Calculated properties

1. ordered Mg0.8Zn0.2O [I4/m, tetragonal]: r2SCAN+U, scaled to measurement photoluminescence (PL) emission energy of divalent manganese from r2SCAN with a Hubbard U correction 1.68 eV
2. InSeCl [P21/c, monoclinic]: r2SCAN+rVV10 bulk modulus K 25 GPa
3. TaCsAs2 [C2/c, monoclinic]: r2SCAN+rVV10 formation energy per atom -0.4 eV atom⁻¹
4. Cu2BaTeSe [Pnma, orthorhombic]: a fit to the RPA's screening (on r2SCAN's bands) inverse screening length μ 1.28 Å⁻¹
5. (010)-oriented RuHf7O16 surface [P1, triclinic]: DFT (r2SCAN) (remark: may be polar) surface energy per unit area 1.5 J m⁻²
6. TiCs2Cl4 [Pnma, orthorhombic]: r2SCAN+U shear modulus 3 GPa, elastic modulus (E) 8 GPa
7. Hf2C [P-3m1, trigonal]: DFT (r2SCAN) ρ 12.41 g/cm^3, decomposition energy (negative if stable) 47 meV atom⁻¹, E_coh per atom 7.51 eV atom⁻¹, density of states at the Fermi level 0.57 per eV per atom
8. HfTaN3 [Ibca]: DFT (r2SCAN) total magnetic moment per atom 0.0 Bohr magnetons per atom
9. Gd4SiO16As3 [P-4m2, tetragonal]: DFT (r2SCAN) ρ 5.86 g/cm^3, decomposition energy (negative if stable) 50 meV atom⁻¹, E_coh per atom 5.78 eV atom⁻¹
10. Aurivillius-phase Ta2Bi2CaO9 [Cmc21, orthorhombic], Cu(i): r2SCAN, against HSE06's band edges depth of the donor charge transition level from the CBM 0.51 eV, EA − EV 3.74 eV, ionization energy of the deepest defect level, measured from the nearer band edge 1.79 eV
11. AlAcO3 [Pm-3m, cubic]: DFT (r2SCAN) mean atomic volume 12 A^3/atom
12. Y8(CN2)3N6 [P-31m], (2-1-12) surface: DFT (r2SCAN) r2SCAN molecular adsorption energy of CH4 -0.21 eV